DFT results

crystal & space group & method & result & experiment \\
\hline
orthorhombic MnRh$_{2}$Si$_{3}$Ti$_{3}$ & No. 38 & DFT (r2SCAN) & net magnetic moment 0.13 μB/atom & - \\
Ba4CoOS4 & P4/nmm & DFT (r2SCAN) & net magnetic moment 0.00 μB/atom & - \\
triclinic AuGd$_{2}$O$_{6}$Sc & No. 2 & DFT (r2SCAN) & net magnetic moment 0.00 μB/atom & - \\
rhombohedral AuLaO$_{2}$ & No. 166 & hybrid DFT (HSE06) & calculated band gap 3.76 eV & - \\
cubic F$_{6}$GaLiRb$_{2}$ & No. 225 & hybrid DFT (HSE06) & calculated band gap 8.97 eV & - \\
Mn2Pd5Ge & P4/mmm & DFT (PBE) & formation energy -0.33 eV/atom & - \\
hexagonal AcBr$_{3}$ & No. 194 & r²SCAN+D4 & density 4.75 g/cm³; energy above competing phases 220 meV/atom & AcBr3 (P63/m): density 5.85 g/cm³ (printed as specific gravity) \\
orthorhombic AgRb$_{2}$Sb & No. 63 & r²SCAN+rVV10 & density 4.51 g/cm³; energy above competing phases -21 meV/atom; cohesive energy 2.37 eV/atom & - \\
ZrV2Ga4 & I4/mmm & DFT (r2SCAN) & calculated band gap 0.00 eV & - \\
orthorhombic Pd$_{3}$Zn$_{4}$ & No. 71 & DFT (r2SCAN) & density 9.90 g/cm³; energy above competing phases 15 meV/atom; cohesive energy 3.12 eV/atom; states at Fermi level 0.23 per eV per atom & - \\
orthorhombic Cu$_{2}$HNa$_{2}$P & No. 59 & hybrid DFT (HSE06) & calculated least direct gap 1.57 eV; density 2.87 g/cm³; energy above competing phases 135 meV/atom & - \\
LiOs7Pd2 & P-6m2 & DFT (PBE) & formation energy -0.03 eV/atom & - \\